First-principles data

We ran DFT (r2SCAN) on Mg2CoH6 in Fm-3m and found that its minimum plasma energy over polarizations is 3.32 eV, its ratio of the second-largest to the largest principal plasma energy is 1, its solar absorptivity of a planar surface is 58 %, its T_vis (daylight, 200 nm thick film) is 8 %, its plasmonic figure of merit −ε′/ε″ at 555 nm is 0.00 and its power reflection coefficient at 555 nm is 9 %.
When LiHf3N4 in Pm-3m is calculated with DFT (r2SCAN), the minimum plasma energy over polarizations is 5.38 eV, the ratio of the second-largest to the largest principal plasma energy is 1, the solar absorptivity of a planar surface is 46 %, the T_vis (daylight, 10 nm thick film) is 91 %, the plasmonic figure of merit −ε′/ε″ at 633 nm is 0.00 and the power reflection coefficient at 633 nm is 3 %.
We ran DFT (r2SCAN) on tetragonal SrNbO3 and found that its minimum plasma energy over polarizations is 4.65 eV, its ratio of the second-largest to the largest principal plasma energy is 0.97, its solar absorptivity of a planar surface is 37 %, its T_vis (daylight, 10 nm thick film) is 96 %, its plasmonic figure of merit −ε′/ε″ at 633 nm is 3.08 and its power reflection coefficient at 633 nm is 73 %.
When RhIr4 intermetallic in R-3m (wavelength: 633, thickness: 10) is calculated with DFT (r2SCAN), the minimum plasma energy over polarizations is 9.46 eV, the ratio of the second-largest to the largest principal plasma energy is 1, the power reflection coefficient at 633 nm is 76 %, the plasmonic figure of merit −ε′/ε″ at 633 nm is 0.66, the lightness L* is 90 and the CIELAB a* is 0.00.
When Cu12MgAl3S15Cl in R3m is calculated with DFT (r2SCAN), the minimum plasma energy over polarizations is 2.26 eV, the ratio of the second-largest to the largest principal plasma energy is 0.91, the solar absorptivity of a planar surface is 54 %, the T_vis (daylight, 200 nm thick film) is 11 %, the plasmonic figure of merit −ε′/ε″ at 555 nm is 0.00 and the power reflection coefficient at 555 nm is 8 %.
When Ba4Bi3SiO12 in R-3 (wavelength: 555, thickness: 200) is calculated with DFT (r2SCAN), the minimum plasma energy over polarizations is 1.58 eV, the ratio of the second-largest to the largest principal plasma energy is 1, the spectral width of the transparent region above the lowest plasmon frequency is 0.37 eV, the power reflection coefficient at 555 nm is 13 %, the plasmonic figure of merit −ε′/ε″ at 555 nm is 0.00 and the lightness L* is 45.
We ran DFT (r2SCAN) on MgTaN2 in I41/amd and found that its minimum plasma energy over polarizations is 2.89 eV, its ratio of the second-largest to the largest principal plasma energy is 1, its solar absorptivity of a planar surface is 43 %, its T_vis (daylight, 10 nm thick film) is 70 %, its plasmonic figure of merit −ε′/ε″ at 633 nm is 0.00 and its power reflection coefficient at 633 nm is 67 %.
When Ti4Ge2N7 in P-3m1 is calculated with DFT (r2SCAN), the minimum plasma energy over polarizations is 0.25 eV, the ratio of the second-largest to the largest principal plasma energy is 1, the solar absorptivity of a planar surface is 48 %, the T_vis (daylight, 200 nm thick film) is 6 %, the plasmonic figure of merit −ε′/ε″ at 555 nm is 0.00 and the power reflection coefficient at 555 nm is 11 %.
We ran DFT (r2SCAN) on L12 Cu3Al in Pm-3m and found that its minimum plasma energy over polarizations is 9.02 eV, its ratio of the second-largest to the largest principal plasma energy is 1, its plasmonic figure of merit −ε′/ε″ at 633 nm is 5.17, its power reflection coefficient at 633 nm is 89 %, its reflectance difference between polarizations at 633 nm is 0 points and its mean imaginary relative permittivity ε″ due to interband transitions in the 800–2500 nm range is 3.3.
We ran DFT-PBEsol on K2In2BiSb in P4/nmm (wavelength: 1550, thickness: 10) and found that its minimum plasma energy over polarizations is 0.77 eV, its ratio of the second-largest to the largest principal plasma energy is 1, its power reflection coefficient at 1550 nm is 66 %, its plasmonic figure of merit −ε′/ε″ at 1550 nm is 1.95, its lightness L* is 73 and its CIELAB a* is 2.
We ran DFT (r2SCAN) on SrAg6Al4Ge2O12 in Cm and found that its minimum plasma energy over polarizations is 0.01 eV, its ratio of the second-largest to the largest principal plasma energy is 1, its solar absorptivity of a planar surface is 51 %, its T_vis (daylight, 10 nm thick film) is 98 %, its plasmonic figure of merit −ε′/ε″ at 633 nm is 0.00 and its power reflection coefficient at 633 nm is 59 %.
We ran DFT (r2SCAN) on GaGe2 (gallium germanide) in I41/amd (wavelength: 830, thickness: 10) and found that its minimum plasma energy over polarizations is 3.61 eV, its ratio of the second-largest to the largest principal plasma energy is 1, its power reflection coefficient at 830 nm is 64 %, its plasmonic figure of merit −ε′/ε″ at 830 nm is 0.59, its lightness L* is 61 and its CIELAB a* is 12.
When MgAl2Zr7N11 (magnesium aluminum zirconium nitride) in Cm (wavelength: 555, thickness: 200) is calculated with DFT (r2SCAN), the minimum plasma energy over polarizations is 0.08 eV, the ratio of the second-largest to the largest principal plasma energy is 0.96, the power reflection coefficient at 555 nm is 12 %, the plasmonic figure of merit −ε′/ε″ at 555 nm is 0.00, the lightness L* is 43 and the CIELAB a* is 5.
When Ba3FeMoTcO9 in P4mm (wavelength: 555, thickness: 200) is calculated with DFT (r2SCAN), the minimum plasma energy over polarizations is 0.27 eV, the ratio of the second-largest to the largest principal plasma energy is 1, the spectral width of the transparent region above the lowest plasmon frequency is 0.41 eV, the power reflection coefficient at 555 nm is 28 %, the plasmonic figure of merit −ε′/ε″ at 555 nm is 0.00 and the lightness L* is 57.
When MgTi2Ta2N5 in R-3m is calculated with DFT (r2SCAN), the minimum plasma energy over polarizations is 2.42 eV, the ratio of the second-largest to the largest principal plasma energy is 0.93, the solar absorptivity of a planar surface is 48 %, the T_vis (daylight, 200 nm thick film) is 0.00 %, the plasmonic figure of merit −ε′/ε″ at 555 nm is 0.43 and the power reflection coefficient at 555 nm is 54 %.
When MgZr3CN3 in Pm-3m is calculated with DFT (r2SCAN), the minimum plasma energy over polarizations is 4.57 eV, the ratio of the second-largest to the largest principal plasma energy is 1, the solar absorptivity of a planar surface is 60 %, the T_vis (daylight, 10 nm thick film) is 71 %, the plasmonic figure of merit −ε′/ε″ at 633 nm is 0.00 and the power reflection coefficient at 633 nm is 16 %.
When PtAl3O6H2 in P-3m1 is calculated with DFT (r2SCAN), the minimum plasma energy over polarizations is 0.01 eV, the ratio of the second-largest to the largest principal plasma energy is 1, the solar absorptivity of a planar surface is 68 %, the T_vis (daylight, 200 nm thick film) is 12 %, the plasmonic figure of merit −ε′/ε″ at 555 nm is 0.00 and the power reflection coefficient at 555 nm is 11 %.
We ran r2SCAN+D4 on Hg9Sc2Ge4F24 in P-1 (wavelength: 633, thickness: 10) and found that its minimum plasma energy over polarizations is 0.00 eV, its ratio of the second-largest to the largest principal plasma energy is 1, its spectral width of the transparent region above the lowest plasmon frequency is 2.89 eV, its power reflection coefficient at 633 nm is 53 %, its plasmonic figure of merit −ε′/ε″ at 633 nm is 1.49 and its lightness L* is 79.
When YSc6Se8 in Fm-3m (wavelength: 633, thickness: 10) is calculated with DFT-PBEsol, the minimum plasma energy over polarizations is 4.22 eV, the ratio of the second-largest to the largest principal plasma energy is 1, the power reflection coefficient at 633 nm is 13 %, the plasmonic figure of merit −ε′/ε″ at 633 nm is 0.00, the lightness L* is 52 and the CIELAB a* is -5.
When K3Mo4O12 (potassium molybdenum oxide) in Im-3m is calculated with DFT (r2SCAN), the minimum plasma energy over polarizations is 4.77 eV, the ratio of the second-largest to the largest principal plasma energy is 1, the solar absorptivity of a planar surface is 42 %, the T_vis (daylight, 10 nm thick film) is 97 %, the plasmonic figure of merit −ε′/ε″ at 633 nm is 0.32 and the power reflection coefficient at 633 nm is 32 %.
We ran DFT (r2SCAN) on Ba8Pb2Sn3Sb3O24 in Pm-3m (wavelength: 555, thickness: 200) and found that its minimum plasma energy over polarizations is 1.20 eV, its ratio of the second-largest to the largest principal plasma energy is 1, its spectral width of the transparent region above the lowest plasmon frequency is 0.30 eV, its power reflection coefficient at 555 nm is 21 %, its plasmonic figure of merit −ε′/ε″ at 555 nm is 0.00 and its lightness L* is 53.
We ran DFT (r2SCAN) on Ba5Bi6O18 (barium bismuth oxide) in C2/m and found that its minimum plasma energy over polarizations is 2.60 eV, its ratio of the second-largest to the largest principal plasma energy is 0.98, its solar absorptivity of a planar surface is 55 %, its T_vis (daylight, 10 nm thick film) is 88 %, its plasmonic figure of merit −ε′/ε″ at 633 nm is 0.00 and its power reflection coefficient at 633 nm is 2 %.
We ran DFT (r2SCAN) on Mg3VO2N2 in R-3m and found that its minimum plasma energy over polarizations is 0.02 eV, its ratio of the second-largest to the largest principal plasma energy is 1, its solar absorptivity of a planar surface is 72 %, its T_vis (daylight, 200 nm thick film) is 17 %, its plasmonic figure of merit −ε′/ε″ at 555 nm is 0.00 and its power reflection coefficient at 555 nm is 18 %.
When ordered Ta0.75Nb0.25S2 in Imm2 is calculated with DFT (r2SCAN), the minimum plasma energy over polarizations is 1.09 eV, the ratio of the second-largest to the largest principal plasma energy is 0.87, the solar absorptivity of a planar surface is 69 %, the plasmonic figure of merit −ε′/ε″ at 1064 nm is 0.00, the power reflection coefficient at 1064 nm is 18 % and the reflectance difference between polarizations at 1064 nm is 13 points.